When an O vacancy with added F near the interface of amorphous Hf0.5Zr0.5O2 on amorphous SiO2 (1.2 Å into the amorphous Hf0.5Zr0.5O2 from interface 1) is calculated with HISS (remark: one site in one model; shallow levels aren't counted), the equilibrium charge state over the entire bandgap of amorphous Hf0.5Zr0.5O2 is 1 e.